First-principles data

Within r2SCAN+rVV10, Ni7Fe3 (No. 12) is found to have a calculated band gap of 0.00 eV. Ir2Si (No. 139) (in the unit cell of Pt2Si) was studied in DFT-HSE06, where its density of states N(E) averaged over approximately EF ± 0.2 eV equals 0.573 states/eV per atom and its avg. Fermi velocity vF equals 8.604 10⁵ m/s. Within mBEEF, CsPbBr3 (R-3c) is found to have a calculated band gap of 2.40 eV. RuBaN3 (No. 12) was studied in vdW-DF-cx, where its formation energy per atom equals -0.49 eV/atom.